Within optB88-vdW//rev-vdW-DF2, Al(CH3)3 adsorbed on Al-terminated γ-TiAl(110) precovered with 3.7 CH3CH(CH3)O per nm² (1.37 nm² cell) (remark: the same calculation in rev-vdW-DF2 missed its lab check on clean surfaces; an adsorbed state may be short-lived; it may split as it lands; the search may have missed a lower arrangement of the layer) is found to have an adsorption energy ΔE_ads (exothermic negative) of -0.52 eV.
A Ga_Mg-V_Mg pair in magnesium oxide (MgO) (charge state 0, total spin 1/2, point group approx. Cs) was studied in PBEsol on HSE06 geometries (remark: HSE06, which gave the structure, may spread the hole too far), where its spin population summed over all Ga atoms equals 0.00 electrons, its spin population summed over all Mg atoms equals -0.01 electrons and its spin population summed over all O atoms equals 1.01 electrons.
Within r²SCAN+rVV10, cubic rocksalt (B1) AlN with 25% dysprosium substitution on the cation sublattice (fully relaxed Al36Dy12N48 supercell, one special quasi-random structure) is found to have a cell volume normalized per cation site of 20.64 Å^3.
Within rev-vdW-DF2//r²SCAN+rVV10, methanol on the bare NiO(100) surface (intact molecule, surface coverage 0.73 nm^-2) (remark: not checked against measurements; no Hubbard U) is found to have an adsorbate binding energy Eb (more negative = stronger binding) of -0.73 eV.